Simulation summary

| Compound | System | Theory | Remark | Core-level Rh 3d5/2 binding energy (from the Fermi level, calibrated to one measured line) [eV] | Core-level Rh 3d5/2 binding-energy shift (relative to the substrate's own line) [eV] |
|---|---|---|---|---|---|
| bare Rh(111) | surface Rh atom (bonded to H and 9 Rh, and to Si of the adsorbate; 0.1 Å above the adsorbate-free surface's top heavy atom; one of 2 alike) beside intact adsorbed SiH2, coverage 1.01 per nm² | PBEsol ΔSCF on r²SCAN+rVV10 geometries | its lab check passed, but had no case like this; partly dissociated, with a bond stretched by over 18%; at best metastable, as a reacted form is lower | 307.19 | -0.03 |